We ran MACE-MPA-0 (machine-learned potential) on Ta<sub>2</sub>RuAl<sub>5</sub> (space group P4/mmm, #123) and found that its elastic constant C44 is 73.39 GPa, its Poisson's ratio (Hill average) is 0.346, its longitudinal speed of sound in a polycrystal is 5.614 km/s, its transverse speed of sound in a polycrystal is 2.722 km/s and its elastic Debye temperature is 364.8 K.